* (001)-oriented Pb<sub>2</sub>UTeO<sub>8</sub> surface in P2<sub>1</sub>/c, 4.0 Å thick film: DFT-HSE06 mean distance to the nearest neighbour 1.946 Å, distance between the film's outermost nuclei 3.508 Å, shortest distance between two atoms 1.779 Å
* (110)-oriented ordered Sr<sub>1.5</sub>Ca<sub>0.5</sub>Zn surface in P4mm, 10.9 Å thick film: DFT-r2SCAN mean distance to the nearest neighbour 3.169 Å, distance between the film's outermost nuclei 8.607 Å, shortest distance between two atoms 3.031 Å